[ωB97M-V//ωB97X-D3(BJ)] gaseous MoCl4(NH2), name: amidotetrachloromolybdenum (remark: not checked against measurements; unsure, as CCSD(T) disagrees): vertical ionization energy = 9.37 eV
[B2GP-PLYP-D3(BJ)//ωB97X-D3(BJ)] gaseous AlMe2(O2CH), name: (formato)dimethylaluminium (remark: not checked against measurements): vertical ionization energy = 9.92 eV, adiabatic ionization energy = 9.06 eV
[ωB97M-V//ωB97X-D3(BJ)] gaseous Ni(CO)(CNMe), name: carbonyl(methyl isocyanide)nickel (remark: not checked against measurements; unsure, as CCSD(T) disagrees; the double hybrid and the other functionals disagree): vertical ionization energy = 6.35 eV, adiabatic ionization energy = 6.12 eV
[PBE0-D3(BJ)//ωB97X-D3(BJ)] gaseous HfCl(OMe)2, name: chlorodimethoxohafnium (remark: not checked against measurements): vertical ionization energy = 6.81 eV, adiabatic ionization energy = 6.51 eV, vertical electron affinity = 0.49 eV, adiabatic electron affinity = 0.54 eV, anion vertical detachment energy = 0.60 eV
[B2GP-PLYP-D3(BJ)//ωB97X-D3(BJ)] gaseous GeCl2(NEt2), name: dichloro(diethylamido)germanium (remark: not checked against measurements): vertical ionization energy = 8.18 eV, vertical electron affinity = 2.05 eV, adiabatic electron affinity = 2.97 eV, anion vertical detachment energy = 3.78 eV
[ωB97M-V//ωB97X-D3(BJ)] gaseous SeO2Br, name: bromodioxoselenium (remark: not checked against measurements; spin-contaminated): vertical ionization energy = 10.97 eV
[CCSD(T)//ωB97X-D3(BJ)] gaseous GaF3, name: gallium trifluoride: vertical ionization energy = 15.29 eV
[r2SCAN-D4//ωB97X-D3(BJ)] gaseous Cu(NH2)2, name: diamidocopper (remark: not checked against measurements; the double hybrid and the other functionals disagree): vertical ionization energy = 8.05 eV, vertical electron affinity = 0.95 eV, adiabatic electron affinity = 1.29 eV, anion vertical detachment energy = 2.13 eV
[ωB97M-V//ωB97X-D3(BJ)] gaseous W(CO)4(NCMe), name: (acetonitrile)tetracarbonyltungsten (remark: not checked against measurements; far from the other functionals): vertical ionization energy = 7.03 eV, adiabatic ionization energy = 6.81 eV
[B2GP-PLYP-D3(BJ)//ωB97X-D3(BJ)] gaseous Ge(OEt)2, name: diethoxogermanium (remark: not checked against measurements): vertical ionization energy = 9.55 eV, adiabatic ionization energy (the cation is rearranged) = 8.59 eV, adiabatic electron affinity = 0.20 eV, anion vertical detachment energy = 0.76 eV
[ωB97M-V//ωB97X-D3(BJ)] gaseous InMe2(CH2Ph), name: (benzyl)dimethylindium (remark: not checked against measurements): vertical ionization energy = 7.72 eV, adiabatic ionization energy = 6.98 eV, adiabatic electron affinity = 0.56 eV, anion vertical detachment energy = 1.25 eV
[PBE0-D3(BJ)//ωB97X-D3(BJ)] gaseous WF6(SMe2), name: (dimethyl sulfide)hexafluorotungsten (remark: not checked against measurements): vertical ionization energy = 10.36 eV, adiabatic ionization energy (the cation is in loosely held pieces) = 8.38 eV, vertical electron affinity = 1.66 eV, adiabatic electron affinity (the anion is in loosely held pieces) = 3.08 eV
[ωB97M-V//ωB97X-D3(BJ)] gaseous VCl, name: vanadium monochloride (remark: not checked against measurements; not a one-electron transition, so may not be a spectrum's first strong band): vertical ionization energy = 7.48 eV
[ωB97M-V//ωB97X-D3(BJ)] gaseous RhBr3, name: rhodium tribromide (remark: not checked against measurements; a ground state's spin is unsure): vertical ionization energy = 9.64 eV, vertical electron affinity = 3.10 eV, adiabatic electron affinity = 4.20 eV
[CCSD(T)//ωB97X-D3(BJ)] gaseous Sb(iPr)Cl2, name: dichloro(isopropyl)antimony (remark: not checked against measurements): vertical ionization energy = 9.26 eV, adiabatic ionization energy = 8.83 eV, adiabatic electron affinity = 1.55 eV, anion vertical detachment energy = 3.25 eV
[B2GP-PLYP-D3(BJ)//ωB97X-D3(BJ)] gaseous Mn(CO), name: carbonylmanganese (remark: not checked against measurements): vertical ionization energy = 7.33 eV, adiabatic electron affinity = 0.01 eV
[r2SCAN-D4//ωB97X-D3(BJ)] gaseous 1,3-C4H6, name: 1,3-butadiene (remark: this method's mean absolute error is over its lab check's limit): vertical ionization energy = 8.85 eV
[B2GP-PLYP-D3(BJ)//ωB97X-D3(BJ)] gaseous W(tBu)Cl5, name: (tert-butyl)pentachlorotungsten (remark: not checked against measurements): vertical ionization energy = 9.30 eV, adiabatic ionization energy (the cation is rearranged) = 6.97 eV, vertical electron affinity = 3.19 eV, adiabatic electron affinity = 3.51 eV, anion vertical detachment energy = 3.66 eV
[r2SCAN-D4//ωB97X-D3(BJ)] gaseous SbH2(NEtMe), name: (ethylmethylamido)dihydridoantimony (remark: not checked against measurements): vertical ionization energy = 7.90 eV
[ωB97M-V//ωB97X-D3(BJ)] gaseous HfCl(NH2), name: amidochlorohafnium (remark: not checked against measurements; the spin-orbit correction may lower a closed shell slightly too much): vertical ionization energy = 7.39 eV, adiabatic ionization energy = 6.99 eV, vertical electron affinity = 0.50 eV, adiabatic electron affinity = 0.65 eV
[PBE0-D3(BJ)//ωB97X-D3(BJ)] gaseous InMe3(NH3), name: amminetrimethylindium (remark: not checked against measurements): vertical ionization energy = 8.21 eV, adiabatic ionization energy = 7.31 eV
[CCSD(T)//ωB97X-D3(BJ)] gaseous IrS, name: iridium monosulfide (remark: not checked against measurements): vertical ionization energy = 8.85 eV, adiabatic ionization energy = 8.83 eV, vertical electron affinity = 2.04 eV, adiabatic electron affinity = 2.07 eV, anion vertical detachment energy = 2.07 eV
[r2SCAN-D4//ωB97X-D3(BJ)] gaseous BMeBr2, name: dibromo(methyl)borane (remark: this method's mean absolute error is over its lab check's limit): vertical ionization energy = 10.11 eV
[r2SCAN-D4//ωB97X-D3(BJ)] gaseous TiHCl3, name: trichlorohydridotitanium (remark: not checked against measurements): vertical ionization energy = 11.38 eV, adiabatic ionization energy (the cation is rearranged) = 9.29 eV, vertical electron affinity = 1.68 eV, adiabatic electron affinity = 2.20 eV, anion vertical detachment energy = 2.54 eV
[PBE0-D3(BJ)//ωB97X-D3(BJ)] gaseous AlBr3(CO), name: tribromo(carbonyl)aluminium (remark: not checked against measurements): vertical ionization energy = 10.05 eV, adiabatic ionization energy = 9.81 eV, vertical electron affinity = 0.67 eV, adiabatic electron affinity = 1.85 eV, anion vertical detachment energy = 2.94 eV
[ωB97M-V//ωB97X-D3(BJ)] gaseous TaO(OMe)3, name: trimethoxooxotantalum (remark: not checked against measurements): vertical ionization energy = 10.40 eV, adiabatic ionization energy = 9.31 eV
[CCSD(T)//ωB97X-D3(BJ)] gaseous MnBr(CO)2, name: bromodicarbonylmanganese (remark: not checked against measurements): vertical ionization energy = 7.21 eV, adiabatic ionization energy = 6.77 eV, vertical electron affinity = 1.16 eV
[PBE0-D3(BJ)//ωB97X-D3(BJ)] gaseous NbOBr3, name: tribromooxoniobium (remark: not checked against measurements): vertical ionization energy = 10.65 eV, adiabatic ionization energy = 10.56 eV, vertical electron affinity = 1.86 eV, adiabatic electron affinity = 2.35 eV, anion vertical detachment energy = 2.72 eV
[B2GP-PLYP-D3(BJ)//ωB97X-D3(BJ)] gaseous NBr2, name: nitrogen dibromide (remark: not checked against measurements): vertical ionization energy = 9.58 eV, adiabatic ionization energy = 9.47 eV, vertical electron affinity = 1.82 eV, adiabatic electron affinity (the anion is in loosely held pieces) = 2.30 eV, anion vertical detachment energy (the anion is in loosely held pieces) = 3.84 eV
[r2SCAN-D4//ωB97X-D3(BJ)] gaseous SnClI2, name: chlorodiiodotin (remark: not checked against measurements): vertical ionization energy = 8.56 eV, adiabatic ionization energy = 8.05 eV, adiabatic electron affinity = 3.83 eV
[ωB97M-V//ωB97X-D3(BJ)] gaseous FeOCl, name: chlorooxoiron (remark: not checked against measurements; a ground state's spin is unsure; spin-contaminated): vertical ionization energy = 10.95 eV
[PBE0-D3(BJ)//ωB97X-D3(BJ)] gaseous Si2, name: disilicon (remark: not checked against measurements): vertical ionization energy = 7.87 eV, vertical electron affinity = 1.99 eV, anion vertical detachment energy = 2.08 eV